Formula & System & Functional & Remark & Result \\
\hline
OH-Si(111) (every atop Si site bearing one OH) & etch step (*Si)3Si(OH) + HBr(g) → (*Si)3SiBr + H2O(g) (HBr replacing OH), 1.15 nm² cell & HSE06-D3(BJ)//r²SCAN+rVV10 with a CCSD(T) cluster correction & r2SCAN+rVV10 missed its lab check on barriers; a higher saddle may lie on the way; the saddle covers only a later part of the step & activation barrier (from the start of the path) 0.59 eV; transition-state energy (relative to the separated reactants) 0.13 eV \\
α-cristobalite SiO2(101) surface with a single-silanol density of 4.9 nm⁻² & reaction Hf-O-H* + ZnEt2 → Hf-O-ZnEt* + C2H6 (next cycle's ligand exchange; following O-H* + HfCl4 → O-HfCl3* + HCl and then O-HfCl3* + H2O → O-HfCl2(OH)* + HCl and then O-HfCl2(OH)* + H2O → O-HfCl(OH)2* + HCl and then O-HfCl(OH)2* + H2O → O-Hf(OH)3* + HCl; the grafted Hf is bonded to one O and one OH of the surface), 1.63 nm² cell & r²SCAN+rVV10 & this method missed its lab check on barriers & activation barrier (from the adsorbed state) 0.78 eV; transition-state energy (relative to the separated reactants) -0.01 eV; reverse barrier (from the adsorbed products) 1.63 eV; overall barrier (largest rise from any state to a later one, desorption included) 0.78 eV \\